{"formula": "monoclinic W3MoS5Te3", "sg": "No. 6", "case": "Cl substituting for S (ClS) (site 4 of 5), 1 in every 10 substituted", "xc": "GGA-PBEsol", "remark": "doubtful", "calculated maximum gap around the Fermi energy [eV]": 0.578}
{"formula": "alpha-PbO2-type SnO2", "sg": "No. 60", "case": "W substituting for Sn (WSn), 1 in every 8 substituted", "xc": "r²SCAN", "remark": "doubtful: differences from other cells or methods may come from unequal k-meshes, smearings or other settings", "highest spin moment of any atom [μ_B]": 0.986}
{"formula": "rhombohedral Zr-V-Cu compound Zr2VCu3", "sg": "No. 166", "xc": "PET-OMat-S (machine-learned potential)", "B0 [GPa]": 120}
{"formula": "trigonal CdHgTe2 (cadmium mercury telluride)", "sg": "No. 156", "case": "Sb substituting for Hg (SbHg), 1 in every 9 substituted", "xc": "HSE", "remark": "doubtful: it includes the strain energy of another functional's geometry", "ΔE_sub [eV]": 2.0}
{"formula": "monoclinic TiCo2Se3 (titanium cobalt selenide)", "sg": "No. 11", "case": "atomically thin sheet, 1-layer slab", "xc": "HSE", "remark": "doubtful", "CBM depth below vacuum [eV]": 4.6}
{"formula": "D022 TiAl3", "sg": "No. 139", "xc": "PBEsol+DMFT", "largest persistent d-electron local moment in the paramagnet [μ_B]": 0.132, "largest unscreened (instantaneous) d-shell local moment [μ_B]": 1.668}
{"formula": "AgZnTe2 (silver zinc telluride)", "case": "(110) surface slab, approximately 9 Å thick, with S on the outermost Te sites", "xc": "SOGGA", "remark": "doubtful: the cells may differ in a second way, such as a distortion that only some of them made, so their differences needn't come from the stated change", "DOS within ~0.2 eV of EF [states/eV per atom]": 0.568}
{"formula": "tetragonal Ca-Mg-Y compound Ca2Mg5Y", "sg": "No. 139", "xc": "r²SCAN", "DOS within ~0.4 eV of EF [states/eV per atom]": 0.653}
{"formula": "tetragonal Mg-Au-Ag compound Mg2AuAg", "sg": "No. 123", "case": "neutral Mg on the Au site (MgAu), 32-atom supercell, referenced to the pure elements", "xc": "GGA-PBEsol", "formation energy E_f [eV]": 1.1}
{"formula": "monoclinic W-Ru compound WRu2", "sg": "No. 15", "case": "Hf substituting for W (HfW), 1 in every 16 substituted", "xc": "HSE", "DOS within ~0.4 eV of EF [states/eV per atom]": 0.561}
{"formula": "(11-20) rhombohedral CsLaSTe surface", "sg": "No. 160", "case": "11.2 Å thick", "xc": "GGA-PBEsol", "surface energy γ [J m-2]": 0.5}
{"formula": "monoclinic Li2NiO3 (lithium nickel oxide)", "sg": "No. 12", "case": "(010) surface, 12.6 Å thick", "xc": "HSE", "remark": "doubtful: differences from other cells or methods may come from unequal k-meshes, smearings or other settings", "ionisation energy [eV]": 6.6}
{"formula": "Hf3Ge2", "sg": "P4/mbm", "case": "La substituting for Hf (4-fold site), 1 in 18", "xc": "r2SCAN+SOC", "DOS within ~0.4 eV of EF [states/eV per atom]": 0.605}
{"formula": "TaPd7", "sg": "C2/m", "case": "Au substituting for Pd (next to 8 Pd and 4 Ta), 1 in 28", "xc": "HSE", "remark": "doubtful", "ΔE_sub [eV]": 0.8}
{"formula": "cubic Mg-Ni-Al compound MgNi2Al", "sg": "No. 225", "case": "neutral interstitial C (C_i), 32-atom supercell, referenced to the pure elements", "xc": "LDA", "remark": "doubtful: it includes the strain energy of another functional's geometry", "formation energy E_f [eV]": 2.0}
{"formula": "(100) tetragonal Y-Zr-Bi compound YZrBi surface", "sg": "No. 129", "case": "8.6 Å thick", "xc": "r²SCAN", "surface energy γ [J m-2]": 1.3}